DFT results

polar orthorhombic HfO₂ (Pca2₁), vacancy–scandium defect pair (VO–ScHf), charge +2, spin 1/2, on the O site with 3 Hf at a mean 2.10 Å, about C1 symmetry, nucleus: Hf with 7 O at 2.03 to 2.24 Å, 2.24 Å from the atom with the most spin by r2SCAN on HSE06 geometries (remark: the electron may be partly the host's own) → ∫(ρ↑ − ρ↓) dV over the atom's Voronoi cell -0.013 electrons
Si(110) (rest of the surface covered with H), reaction PH2* + H* → PH* + H2(g) (elimination from an adsorbed fragment; the group's H leaves with the other site's H) at two bonded surface atoms (Ge-PH2 and Ge-H), simulation cell of area 1.25 nm² by r2SCAN+rVV10 → H–H separation in the transition state (bond formed in the reaction) 0.78 Å, saddle-point distance R(P···H) of the bond broken in the reaction 2.35 Å, saddle-point distance R(Ge···H) of the bond broken in the reaction 2.38 Å, lower limit on ν_i of the TS imaginary mode 278 cm⁻¹
4H-SiC (P6₃mc), substitutional vanadium on the silicon site next to substitutional sulfur on the carbon site, 4H polytype, charge +1, spin 1, on the quasi-cubic site of C and the quasi-cubic site of Si, about C3v symmetry, nucleus: C with 4 Si at 1.87 to 1.89 Å, 4.05 Å from the atom with the most spin, mean of 6 alike by r2SCAN on HSE06 geometries (remark: in a test radical the isotropic part was over 25% off the all-electron value) → isotropic ¹³C hyperfine coupling constant 3.75 MHz, ¹³C anisotropic hyperfine parameter b (A∥ = a + 2b) 0.51 MHz
α-cristobalite SiO₂(101) surface with 4.9 single silanols/nm², etch step (*CH2)SiF3 + HF(g) → *CH3 + SiF4(g) (HF breaking the last Si-C back bond), in-plane cell area of 1.63 nm² by HSE06-D3(BJ)//r2SCAN+rVV10 → lowest unoccupied orbital energy ε_LUMO of the slab relative to E_vac (post-step, any volatile product removed) -1.27 eV
alpha-GaN, vacancy–indium defect pair (VGa–InGa), overall spin moment 3 μB when the defect charge is 0, 2 μB when it is -1 by DD-r2SCAN (remark: the spin is unsure; such values missed their lab check) → classical (Franck-Condon) emission energy for radiative electron capture at charge 0 1.43 eV, vertical absorption energy for exciting an electron from the defect at charge -1 to the conduction band 2.61 eV, vertical transition energy for radiative hole capture, initial charge state -1 1.09 eV, vertical photoionisation energy for hole release from charge state 0 2.26 eV
CuI (F-43m), tensile loading in the [111] direction, uniaxial stress state by PBEsol → true stress at 1% elongation 0.63 GPa, true stress at 2.5% elongation 1.53 GPa, true stress at 5% elongation 3.09 GPa, true stress at 7.5% elongation 4.57 GPa, true stress at 10% elongation 6.00 GPa, true stress at 12.5% elongation 7.29 GPa
F-terminated bixbyite In₂O₃(111) (3.4 F nm⁻²), ligand transfer F* + SiCl2(CH3)2 → Cl* + SiFCl(CH3)2, which hands Cl to a top In atom (originally bonded to 3 O and 3 F), cell area 1.78 nm² by r2SCAN+rVV10 (remark: the reagent may bind far more strongly at the surface's O) → difference in zero-point energy between the transition state and the adsorbed state (TS minus adsorbed) 0.01 eV, zero-point correction to the adsorption energy before reaction 0.02 eV
reaction Al(iPr-amd)(CH3)* → Al(iPr-amd)* + CH3* on Al-terminated Ni2Al3(10-11), iPr-amd: N,N'-diisopropylacetamidinate by harmonic transition-state theory on rev-vdW-DF2 (remark: this method missed its lab check on barriers; a much lower path may exist) → log10 k_fwd (s⁻¹) at 200 °C 2.6, log10 k_fwd (s⁻¹) at 300 °C 4.9, log10 k_fwd (s⁻¹) at 400 °C 6.5, 300 °C reverse rate constant per site at unit coverages, log10(k/s⁻¹) 7.0
HfZrO₄ (Pc), tungsten–aluminum defect pair (WHf–AlZr), polar orthorhombic phase, Hf and Zr in alternate (001) planes, charge -1, spin 1, about C1 symmetry, nucleus: Hf with 7 O at 2.05 to 2.25 Å, 3.53 Å from the atom with the most spin by PBEsol on HSE06 geometries → ∫(ρ↑ − ρ↓) dV over the atom's Voronoi cell 0.004 electrons
oxygen vacancy near the a-La₂O₃/a-SiO₂ interface, distance to interface 2 = 1.5 Å, in a-SiO₂, nearest neighbors 1 × La, 2 × Si by TASK (remark: one site in one model; includes a wider rearrangement of the stack; not converged with the cell's size; the same calculation in HSE06 missed its lab check) → (+2/+1) charge transition level above the a-La₂O₃ VBM 1.98 eV, (+1/0) charge transition level above the a-La₂O₃ VBM 2.32 eV
Mn substituting for Al at the Σ5 (210)[001] symmetric tilt grain boundary in RuAl with the CsCl structure, solute swapped for an Al atom 1.0 Å from the plane of the boundary, one per 1.19 nm² of boundary area by r2SCAN (remark: not checked against measurements) → solute segregation energy, referenced to a substitutional site in bulk RuAl (negative values favour segregation) 0.11 eV
Rh (Fm-3m), brittle cleavage along a (111) sheet of Au solutes occupying Rh lattice sites, Au coverage 4.0 atoms nm⁻² or 1 per 4 primitive 1×1 cells, no net cell charge, cleavage through a 2.19 Å interlayer gap by r2SCAN (remark: not checked against measurements; r2SCAN probably overstates the clean faces' magnetism) → change in work of separation per Au solute atom vs. the undoped crystal, without surface relaxation -1.00 eV, maximum traction under rigid separation 30.1 GPa, peak traction change Δσ_max/σ_max,0 relative to the pure crystal -12.9 %